Calculated properties

Crystal & Space group & Method & Remark & Mixing energy relative to Hf$_{2}$CrSi$_{2}$ and Ti$_{2}$CrSi$_{2}$ in the P4/mbm structure [meV per atom] \\
\hline
Hf$_{3}$TiCr$_{2}$Si$_{4}$ & Amm2, no. 38 & r2SCAN meta-GGA & doubtful: the cell and its end members may not have kept one structure & 8.470 \\